compound  symmetry  functional  result
LuCd2  P6/mmm, No. 191  r2SCAN  absorption of a small sphere in water (400 to 700 nm) 22 μm²/μm³; absorption of a small sphere in water (700 to 1350 nm) 5.9 μm²/μm³
Pr3Au3Sb4  I-43d, No. 220  r2SCAN+rVV10  mean Bader charge (Pr) 1.65 e; mean Bader charge (Au) -1.05 e; mean Bader charge (Sb) -0.45 e
Cu5AgAl2  Pbam, No. 55  r2SCAN  reflectance (450 nm) 52 %; reflectance (550 nm) 43 %; reflectance (633 nm) 80 %; reflectance (650 nm) 86 %
Ni4Zn3Ga2  C2/m, No. 12  r2SCAN  electrons per atom (filled shells, Ni 3d) 9.0; band centre from the Fermi level (filled shells, Ni 3d) -2.03 eV; electrons per atom (filled shells, Zn 3d) 9.9; band centre from the Fermi level (filled shells, Zn 3d) -7.82 eV; electrons per atom (filled shells, Ga 4s) 1.4; band centre from the Fermi level (filled shells, Ga 4s) -7.70 eV
ZrPtAu  Cmcm, No. 63  r2SCAN  elastic constant (C11) 315 GPa; elastic constant (C12) 130 GPa; elastic constant (C13) 86.9 GPa; elastic constant (C22) 318 GPa; elastic constant (C23) 124 GPa; elastic constant (C33) 317 GPa
Y3AgAu  Cmcm, No. 63  r2SCAN  elastic constant (C44) 36.3 GPa; elastic constant (C55) 33.4 GPa; elastic constant (C66) 35.9 GPa
Na4CeHo3S8  R-3m  r2SCAN  volume 23.0 Å³ per atom
C15 LaOs2  -  r2SCAN  reflectance (450 nm) 57 %; reflectance (550 nm) 65 %; reflectance (633 nm) 72 %; reflectance (650 nm) 73 %
SrAgGa3  I4mm, No. 107  r2SCAN  computed band gap 0.00 eV
La2Rh5Zn2Bi  P4/mbm  r2SCAN  formation energy -0.60 eV per atom
barium metatantalate (BaTa2O6)  Pmma, No. 51  r2SCAN  hole mass (along b) 1.3 m_e; hole mass (along c) 20 m_e
YZnCl5  C2/c, No. 15  r2SCAN+rVV10  electrons per atom (filled shells, Y 4d) 1.6; electrons per atom (filled shells, Zn 3d) 10; band centre from the valence band top (filled shells, Zn 3d) -4.82 eV; electrons per atom (filled shells, Cl 3p) 5.5; band centre from the valence band top (filled shells, Cl 3p) -1.31 eV